Computed values

Task: estimate the r²SCAN result for interstitial He in δ-Pd2Al3 (space group P-3m1) (remark: in a cell of 15 atoms).
Answer: binding energy for single-He insertion -1.23 eV and V(host + one He atom) − V(host) 3.4 Å3

Q: What does r²SCAN give for a He interstitial defect in Hf(CN<sub>2</sub>)<sub>2</sub> (space group P4<sub>2</sub>/mnm, No. 136)?
A: The binding energy for single-He insertion is 0.00 eV, the V(host + one He atom) − V(host) is -0.1 Å3 and the net cell magnetic moment change ΔM for one added He atom is 0.00 Bohr magnetons.

Q: What does r²SCAN give for a He interstitial defect in Sr<sub>3</sub>Pd<sub>4</sub>H<sub>12</sub> (space group P-6m2, No. 187)?
A: The binding energy for single-He insertion is -0.15 eV, the V(host + one He atom) − V(host) is 1.4 Å3 and the net cell magnetic moment change ΔM for one added He atom is 0.00 Bohr magnetons.

Q: What does r²SCAN give for a He interstitial defect in Zr<sub>13</sub>N<sub>15</sub> (space group C2/m, No. 12)?
A: The binding energy for single-He insertion is -0.47 eV, the V(host + one He atom) − V(host) is 2.9 Å3 and the net cell magnetic moment change ΔM for one added He atom is 0.00 Bohr magnetons.

Q: What does r²SCAN give for interstitial He in Sc5Ta2N8 (space group C2/m)?
A: The binding energy for single-He insertion is -0.66 eV, the V(host + one He atom) − V(host) is 1.8 Å3 and the net cell magnetic moment change ΔM for one added He atom is 0.00 Bohr magnetons.

Task: estimate the r²SCAN result for interstitial He in Mg4Rh7As6 (space group Im-3m) (remark: in a cell of 17 atoms).
Answer: binding energy for single-He insertion -2.18 eV and V(host + one He atom) − V(host) 6.9 Å3

Task: estimate the r²SCAN result for a He interstitial defect in Ba<sub>4</sub>Sc<sub>2</sub>Hf<sub>2</sub>O<sub>11</sub> (space group P4/mmm, No. 123).
Answer: binding energy for single-He insertion -0.40 eV, V(host + one He atom) − V(host) 2.3 Å3 and net cell magnetic moment change ΔM for one added He atom 0.00 Bohr magnetons

Q: What does r²SCAN give for a He interstitial defect in Sc<sub>6</sub>Nb<sub>2</sub>C<sub>7</sub> (space group Fm-3m, No. 225)?
A: The binding energy for single-He insertion is -0.59 eV, the V(host + one He atom) − V(host) is 1.8 Å3 and the net cell magnetic moment change ΔM for one added He atom is -0.76 Bohr magnetons.

Task: estimate the r²SCAN result for a He interstitial defect in TaSi<sub>4</sub>N<sub>7</sub> (space group P6<sub>3</sub>mc, No. 186).
Answer: binding energy for single-He insertion -0.10 eV, V(host + one He atom) − V(host) 0.3 Å3 and net cell magnetic moment change ΔM for one added He atom 0.00 Bohr magnetons

Q: What does r²SCAN give for a He interstitial defect in Pa<sub>2</sub>Ni<sub>9</sub>P (space group Immm, No. 71)?
A: The binding energy for single-He insertion is -2.25 eV, the V(host + one He atom) − V(host) is 5.2 Å3 and the net cell magnetic moment change ΔM for one added He atom is 0.00 Bohr magnetons.

Task: estimate the r²SCAN result for a He interstitial defect in Ba<sub>3</sub>Sc<sub>4</sub>O<sub>9</sub> (space group R-3, No. 148).
Answer: binding energy for single-He insertion -1.08 eV, V(host + one He atom) − V(host) 4.7 Å3 and net cell magnetic moment change ΔM for one added He atom 0.00 Bohr magnetons

Task: estimate the r²SCAN result for a He interstitial defect in Lu<sub>6</sub>Hf<sub>2</sub>WC<sub>8</sub> (space group P-31m, No. 162) (remark: in a cell of 17 atoms).
Answer: binding energy for single-He insertion -0.81 eV and V(host + one He atom) − V(host) 3.9 Å3

Q: What does r²SCAN give for a He interstitial defect in Ti<sub>8</sub>Al<sub>4</sub>CN<sub>3</sub> (space group P-3m1, No. 164) (remark: in a cell of 48 atoms)?
A: The binding energy for single-He insertion is -3.12 eV and the V(host + one He atom) − V(host) is 4.7 Å3.

Q: What does r²SCAN give for a He interstitial defect in pyrochlore Ca<sub>2</sub>Ta<sub>2</sub>O<sub>7</sub>?
A: The binding energy for single-He insertion is -1.07 eV, the V(host + one He atom) − V(host) is 2.7 Å3 and the net cell magnetic moment change ΔM for one added He atom is 0.00 Bohr magnetons.

Q: What does r²SCAN give for a He interstitial defect in Na<sub>2</sub>SiO<sub>3</sub> (space group Cmc2<sub>1</sub>, No. 36) (remark: in a cell of 24 atoms)?
A: The binding energy for single-He insertion is -0.58 eV and the V(host + one He atom) − V(host) is 3.9 Å3.

Task: estimate the r²SCAN result for a He interstitial defect in delafossite CuScO<sub>2</sub> (space group R-3m, No. 166).
Answer: binding energy for single-He insertion -0.95 eV, V(host + one He atom) − V(host) 0.9 Å3 and net cell magnetic moment change ΔM for one added He atom 0.00 Bohr magnetons

Q: What does r²SCAN give for a He interstitial defect in Ti<sub>3</sub>Ge (space group I-4, No. 82) (remark: in a cell of 16 atoms)?
A: The binding energy for single-He insertion is -1.63 eV and the V(host + one He atom) − V(host) is 3.2 Å3.

Q: What does r²SCAN give for a He interstitial defect in BaZr<sub>4</sub>N<sub>6</sub> (space group P2<sub>1</sub>/m, No. 11)?
A: The binding energy for single-He insertion is -0.25 eV, the V(host + one He atom) − V(host) is 1.5 Å3 and the net cell magnetic moment change ΔM for one added He atom is 0.00 Bohr magnetons.

Q: What does r²SCAN give for interstitial He in pyrochlore La2Hf2O7 (space group Fd-3m)?
A: The binding energy for single-He insertion is -0.92 eV, the V(host + one He atom) − V(host) is 2.8 Å3 and the net cell magnetic moment change ΔM for one added He atom is 0.00 Bohr magnetons.

Q: What does r²SCAN give for a He interstitial defect in LuZr<sub>12</sub>C<sub>8</sub>O<sub>8</sub> (space group R-3m, No. 166)?
A: The binding energy for single-He insertion is -0.29 eV, the V(host + one He atom) − V(host) is 2.6 Å3 and the net cell magnetic moment change ΔM for one added He atom is 0.00 Bohr magnetons.

Task: estimate the r²SCAN result for a He interstitial defect in AlN (space group Cmc2<sub>1</sub>, No. 36) (remark: in a cell of 40 atoms).
Answer: binding energy for single-He insertion -1.81 eV and V(host + one He atom) − V(host) 3.0 Å3

Q: What does r²SCAN give for interstitial He in Sc2Hf3N6 (space group C2/m)?
A: The binding energy for single-He insertion is -0.68 eV, the V(host + one He atom) − V(host) is 1.8 Å3 and the net cell magnetic moment change ΔM for one added He atom is 0.00 Bohr magnetons.

Q: What does r²SCAN give for a He interstitial defect in Sc<sub>5</sub>Pd<sub>4</sub>Pt<sub>5</sub>ZnSn<sub>4</sub> (space group R3m, No. 160) (remark: in a cell of 19 atoms)?
A: The binding energy for single-He insertion is -0.91 eV and the V(host + one He atom) − V(host) is 4.7 Å3.

Q: What does r²SCAN give for a He interstitial defect in Zr<sub>3</sub>O<sub>3</sub>N<sub>2</sub> (space group Cmcm, No. 63)?
A: The binding energy for single-He insertion is -0.30 eV, the V(host + one He atom) − V(host) is 0.9 Å3 and the net cell magnetic moment change ΔM for one added He atom is 0.00 Bohr magnetons.

Task: estimate the r²SCAN result for interstitial He in Mg2Zr6N9 (space group Cmc21).
Answer: binding energy for single-He insertion -2.42 eV, V(host + one He atom) − V(host) 9.1 Å3 and net cell magnetic moment change ΔM for one added He atom 0.00 Bohr magnetons

Q: What does r²SCAN give for a He interstitial defect in SrHf<sub>8</sub>C<sub>2</sub>N<sub>8</sub> (space group P2/c, No. 13) (remark: in a cell of 38 atoms)?
A: The binding energy for single-He insertion is -0.20 eV and the V(host + one He atom) − V(host) is 1.1 Å3.

Q: What does r²SCAN give for interstitial He in ZrTi3C2 (space group P-3m1)?
A: The binding energy for single-He insertion is -1.75 eV, the V(host + one He atom) − V(host) is 3.9 Å3 and the net cell magnetic moment change ΔM for one added He atom is 0.84 Bohr magnetons.

Q: What does r²SCAN give for a He interstitial defect in Ni<sub>3</sub>SiP<sub>12</sub> (space group R-3, No. 148)?
A: The binding energy for single-He insertion is -0.14 eV, the V(host + one He atom) − V(host) is 1.0 Å3 and the net cell magnetic moment change ΔM for one added He atom is 0.00 Bohr magnetons.

Q: What does r²SCAN give for interstitial He in NaPaPd6 (space group P4/mmm)?
A: The binding energy for single-He insertion is -2.15 eV, the V(host + one He atom) − V(host) is 10.3 Å3 and the net cell magnetic moment change ΔM for one added He atom is 0.00 Bohr magnetons.

Q: What does r²SCAN give for a He interstitial defect in NaU<sub>2</sub>Hf<sub>4</sub>P<sub>7</sub> (space group P-6m2, No. 187)?
A: The binding energy for single-He insertion is -0.54 eV, the V(host + one He atom) − V(host) is 5.5 Å3 and the net cell magnetic moment change ΔM for one added He atom is 0.00 Bohr magnetons.

Task: estimate the r²SCAN result for a He interstitial defect in ordered Ga<sub>0.75</sub>Al<sub>1.25</sub>O<sub>3</sub> (space group C2/m, No. 12).
Answer: binding energy for single-He insertion -1.23 eV, V(host + one He atom) − V(host) 3.7 Å3 and net cell magnetic moment change ΔM for one added He atom 0.00 Bohr magnetons

Task: estimate the r²SCAN result for a He interstitial defect in Sc<sub>4</sub>RuPd<sub>3</sub> (space group P4/mmm, No. 123).
Answer: binding energy for single-He insertion -2.67 eV, V(host + one He atom) − V(host) 8.3 Å3 and net cell magnetic moment change ΔM for one added He atom 0.00 Bohr magnetons